Calculated properties

transition-state theory on r2SCAN+rVV10 predicts that MoCl5 adsorbed on a full inhibitor layer of pentanenitrile (bound by BuCN → C5H8N* + ½ H2; 2.8 per nm²) on clean (100) surface of TiN (1.78 nm² cell, gas at 10 Pa) (remark: not checked against measurements; with estimated vibrations) has a log10 of the equilibrium site occupancy (fraction of sites) by the intact molecule at 400 °C, neglecting reactions of 0.0.
r2SCAN+rVV10 gives the reaction HfCl4 → HfCl3* + Cl* at a full inhibitor layer of butanoic acid (bound by nPrCOOH + OH* → C4H7O2* + H2O; 5.0 per nm²) on amorphous HfO2 with 6.7 OH per 100 Å² of surface (1.19 nm² cell) (remark: not checked against measurements; in the adsorbed product the ligand only bridges to the surface; one patch of a glass that a learned potential made; other bonds change too; the inhibitors move aside, over an unknown barrier) an adsorbed-product state energy with respect to the isolated reactants of -0.84 eV.
ωB97M-V//r2SCAN+rVV10 predicts that the reaction O-H* + Hf(NEtMe)4 → O-Hf(NEtMe)3* + HNEtMe (Hf(NEtMe)4 = tetrakis(ethylmethylamido)hafnium) on OH-terminated α-cristobalite SiO2(101) (single silanols, 4.9 OH/nm²) (1.63 nm² cell) (remark: not checked against measurements) has an adsorbed-product state energy with respect to the isolated reactants of -2.68 eV, an overall reaction energy, separated reactants to separated products of -1.77 eV and a gaseous product desorption energy of 0.92 eV.
transition-state theory on optB88-vdW//r2SCAN+rVV10 predicts that the reaction Hf(MeCp)2Me(OMe) → C14H19HfO* + H* (by C-H scission; Hf(MeCp)2Me(OMe) = methoxo(methyl)bis(methylcyclopentadienyl)hafnium) at a full inhibitor layer of aniline (bound by aniline → C6H6N* + ½ H2; 2.7 per nm²) on bare (110) face of tungsten (1.48 nm² cell, gas at 10 Pa) (remark: not checked against measurements; with estimated vibrations) has an Arrhenius activation energy of the surface reaction starting from the adsorbed state at 250 °C of 0.88 eV, a log10 of the forward rate constant from the adsorbed state (s⁻¹) at 250 °C of 2.2, a log10 of the rate constant of the reverse reaction in s⁻¹ at 250 °C of 4.6 and a decadic logarithm of the reaction probability per incident molecule at 250 °C of -6.2.
transition-state theory on optB88-vdW//r2SCAN+rVV10 gives bis(cyclopentadienyl)ruthenium adsorbed on Ru(0001), with a full layer of H in fcc hollows (1.01 nm² cell, gas at 10 Pa) (remark: not checked against measurements; another reaction may be faster) a log10 of the equilibrium site occupancy (fraction of sites) by the intact molecule at 250 °C, neglecting reactions of -6.4.
transition-state theory on HSE06-D3(BJ)//r2SCAN+rVV10 predicts that the reaction [C6H5N]H* + Ru(EtCp)2 → [C6H5N]Ru(EtCp)* + EtCpH (Ru(EtCp)2 = bis(ethylcyclopentadienyl)ruthenium) at a full inhibitor layer of aniline (bound by aniline + OH* → C6H6N* + H2O; 4.3 per nm²) on amorphous InGaZnO4 with 6.9 OH per nm² (1.16 nm² cell, gas at 10 Pa) (remark: not checked against measurements; from a constrained structure, not a true saddle; its electronic state is in doubt; one patch of a glass that a learned potential made; the slab has a lower form; with estimated vibrations) has a log10 of the forward rate constant from the adsorbed state (s⁻¹) at 250 °C of -54.4.